Compound & System & Functional & Remark & Result \\
\hline
amorphous SiO$_2$ surface with an OH density of 4.1 nm⁻² & reaction O-H* + Hf(NO3)4 → O-Hf(NO3)3* + HNO3 at a full inhibitor layer of bis(dimethylamino)dimethylsilane (bound by SiMe2(NMe2)2 + H* → SiC4H12N* + C2H7N; 2.1 per nm²), less one molecule per cell,, lateral cell area 1.45 nm², under 10 Pa of gas & transition-state theory on rev-vdW-DF2//r2SCAN+rVV10 & not checked against measurements; one patch of a glass that a learned potential made; the reference layer relaxed to a lower form; the slab has a lower form; with estimated vibrations & log10 of the net rate per site in s⁻¹ at 150 °C, ignoring competing reactions 0.6; log10 of the net rate per site in s⁻¹ at 250 °C, ignoring competing reactions 0.2; log10 of the net rate per site in s⁻¹ at 350 °C, ignoring competing reactions -0.3 \\
amorphous Al$_2$O$_3$ surface with an OH density of 7.2 nm⁻² & reaction [C2H3O2]* + MoCl5 → Cl* + [C2H3O2]MoCl4* at a full inhibitor layer of acetic acid (bound by AcOH + OH* → C2H3O2* + H2O; 5.4 per nm²), lateral cell area 1.11 nm², under 10 Pa of gas & transition-state theory on HSE06-D3(BJ)//r2SCAN+rVV10 & not checked against measurements; an unconfirmed saddle; one patch of a glass that a learned potential made; other bonds change too; the product can fall back, so it assumes a further step that takes 1 s; the reference layer relaxed to a lower form; the slab has a lower form; with estimated vibrations & log10 of the net rate per site in s⁻¹ at 250 °C, ignoring competing reactions -14.8; log10 of the net rate per site in s⁻¹ at 400 °C, ignoring competing reactions -15.0; log10 of the net rate per site in s⁻¹ at 550 °C, ignoring competing reactions -15.1 \\
amorphous Si$_3$N$_4$, surface groups: 4.3 NH$_2$/nm² + 4.3 NH/nm² & reaction [C5H7O2]* + MoCp2H2 → H* + [C5H7O2]MoH(C5H5)2 (MoCp2H2 = bis(cyclopentadienyl)dihydridomolybdenum) at a full inhibitor layer of acetylacetone (enol) (bound by Hacac + NH2* → C5H7O2* + NH3; 3.4 per nm²), less one molecule per cell,, lateral cell area 1.16 nm², under 10 Pa of gas & transition-state theory on optB88-vdW//r2SCAN+rVV10 & not checked against measurements; a higher saddle may lie on the way; a spectator ligand has slipped on or left its metal; an unconfirmed saddle; its edge-sharing tetrahedra may be unusually reactive; one patch of a glass that a learned potential made; the separated products may be too high; the slab has a lower form; with estimated vibrations & log10 of the net rate per site in s⁻¹ at 150 °C, ignoring competing reactions -44.5; log10 of the net rate per site in s⁻¹ at 250 °C, ignoring competing reactions -36.3; log10 of the net rate per site in s⁻¹ at 350 °C, ignoring competing reactions -30.7 \\
bare Ru(0001) & reaction Ru(tmm)(CO)3 → C7H5O3Ru* + H* (by C-H scission; Ru(tmm)(CO)3 = tricarbonyl(trimethylenemethane)ruthenium) at a full inhibitor layer of N,N-dimethylaniline (bound by PhNMe2 → C8H10N* + ½ H2; 1.9 per nm²), 1.57 nm² cell, gas at 10 Pa & transition-state theory on r2SCAN+rVV10 & not checked against measurements; assumes that the H is carried off; the inhibitors move aside, over an unknown barrier; with estimated vibrations & log10 of the net rate per site in s⁻¹ at 150 °C, ignoring competing reactions -13.9; log10 of the net rate per site in s⁻¹ at 250 °C, ignoring competing reactions -11.5; log10 of the net rate per site in s⁻¹ at 350 °C, ignoring competing reactions -9.8 \\
bare molybdenum(110) & reaction SiH3(NiPr2) → SiH2(NiPr2)* + H* (SiH3(NiPr2) = (diisopropylamino)silane) at a full inhibitor layer of aniline (bound by aniline → C6H6N* + ½ H2; 2.6 per nm²), less one molecule per cell,, lateral cell area 1.54 nm², under 10 Pa of gas & transition-state theory on rev-vdW-DF2//r2SCAN+rVV10 & not checked against measurements; from a constrained structure, not a true saddle; other bonds change too; the true top may be higher; with estimated vibrations & log10 of the net rate per site in s⁻¹ at 150 °C, ignoring competing reactions 4.3; log10 of the net rate per site in s⁻¹ at 250 °C, ignoring competing reactions 4.3; log10 of the net rate per site in s⁻¹ at 350 °C, ignoring competing reactions 4.3 \\
bare copper(111) & reaction SiH3(NiPr2) → SiH2(NiPr2)* + H* (SiH3(NiPr2) = (diisopropylamino)silane) at a full inhibitor layer of butanethiol (bound by BuSH → C4H9S* + ½ H2; 6.1 per nm²), less one molecule per cell,, lateral cell area 1.48 nm², under 10 Pa of gas & transition-state theory on optB88-vdW//r2SCAN+rVV10 & not checked against measurements; assumes that the H is carried off; with estimated vibrations & log10 of the net rate per site in s⁻¹ at 150 °C, ignoring competing reactions -22.8; log10 of the net rate per site in s⁻¹ at 250 °C, ignoring competing reactions -18.7; log10 of the net rate per site in s⁻¹ at 350 °C, ignoring competing reactions -15.9 \\
amorphous TiO$_2$ surface with an OH density of 4.1 nm⁻² & reaction [C2H3O2]* + MoO2Cl2 → Cl* + [C2H3O2]MoO2Cl* at a full inhibitor layer of acetic acid (bound by AcOH + OH* → C2H3O2* + H2O; 4.1 per nm²), less one molecule per cell,, lateral cell area 1.46 nm², under 10 Pa of gas & transition-state theory on rev-vdW-DF2//r2SCAN+rVV10 & not checked against measurements; from a constrained structure, not a true saddle; one patch of a glass that a learned potential made; the product can fall back, so it assumes a further step that takes 1 s; with estimated vibrations & log10 of the net rate per site in s⁻¹ at 250 °C, ignoring competing reactions -9.5; log10 of the net rate per site in s⁻¹ at 400 °C, ignoring competing reactions -10.5; log10 of the net rate per site in s⁻¹ at 550 °C, ignoring competing reactions -11.1 \\
hydroxylated monoclinic ZrO2(-111), with 4.5 bridging OH per nm², carrying the product of O-H* + RuCp2 → O-Ru(C5H5)* + CpH & reaction Ru(C5H5)* + H2 → RuH* + CpH, lateral cell area 1.33 nm², under 10 Pa of gas & transition-state theory on HSE06-D3(BJ)//r2SCAN+rVV10 & not checked against measurements; a lower path may exist; the precursor's own reaction is doubtful; the product can fall back, so it assumes a further step that takes 1 s; with estimated vibrations & log10 of the net rate per site in s⁻¹ at 150 °C, ignoring competing reactions -22.7; log10 of the net rate per site in s⁻¹ at 250 °C, ignoring competing reactions -17.8; log10 of the net rate per site in s⁻¹ at 350 °C, ignoring competing reactions -14.6; log10 of the net rate per site in s⁻¹ at 450 °C, ignoring competing reactions -13.7 \\
amorphous HfO2 with 6.7 OH per nm² & reaction [C4H10N]* + Hf(NMe2)4 → NMe2* + [C4H10N]Hf(NMe2)3 (Hf(NMe2)4 = tetrakis(dimethylamido)hafnium) at a full inhibitor layer of butylamine (bound by BuNH2 + OH* → C4H10N* + H2O; 4.2 per nm²), less one molecule per cell,, 1.19 nm² cell, gas at 10 Pa & transition-state theory on optB88-vdW//r2SCAN+rVV10 & not checked against measurements; from a constrained structure, not a true saddle; in the adsorbed product the ligand only bridges to the surface; one patch of a glass that a learned potential made; the constraint may raise the top; the products lie above the transition state; with estimated vibrations & log10 of the net rate per site in s⁻¹ at 150 °C, ignoring competing reactions -6.9; log10 of the net rate per site in s⁻¹ at 250 °C, ignoring competing reactions -7.0; log10 of the net rate per site in s⁻¹ at 350 °C, ignoring competing reactions -7.1 \\
bare tungsten(110) & reaction HfCp(NMe2)3 → C11H22HfN3* + H* (by C-H scission; HfCp(NMe2)3 = (cyclopentadienyl)tris(dimethylamido)hafnium) at a full inhibitor layer of C6H6 (bound by C6H6 → C6H5* + ½ H2; 2.7 per nm²), lateral cell area 1.48 nm², under 10 Pa of gas & transition-state theory on r2SCAN+rVV10 & not checked against measurements; a product has no bond to the surface, and might desorb; assumes that the H is carried off; with estimated vibrations & log10 of the net rate per site in s⁻¹ at 150 °C, ignoring competing reactions -13.9; log10 of the net rate per site in s⁻¹ at 250 °C, ignoring competing reactions -12.6; log10 of the net rate per site in s⁻¹ at 350 °C, ignoring competing reactions -11.7 \\